Simulation summary

C4Ge3Si3 (space group Imm2, #44) was studied in GFN1-xTB (tight binding), where its volume equals 15 Å³ per atom.
Within r²SCAN+D3(BJ), La2HfZrN2O4 (space group C2) is found to have a calculated smallest direct gap of 2.975 eV.
V2N (divanadium nitride) (space group Pnnm, #58) was studied in HSE06 hybrid DFT (remark: without LO-TO splitting), where its top optical phonon equals 684 cm⁻¹.
Within vdW-DF-C09, Ca3SeC3 (space group Cmmm) (+0.5% uniaxial strain along [010]) is found to have an energy relative to the unstrained cell of 0.253 meV/atom and a uniaxial stress, positive in tension of 0.801 GPa.